When La3Ir2Cu2Ge4 (Immm) is calculated with DFT (r2SCAN), the iridium electric field gradient (V_zz) is -5.58 ×10²¹ V/m², the electric field gradient asymmetry η at the iridium nucleus is 0.17, the Ir quadrupolar coupling magnitude is 110 MHz and the maximum iridium nuclear quadrupole resonance (NQR) frequency is 55.3 MHz.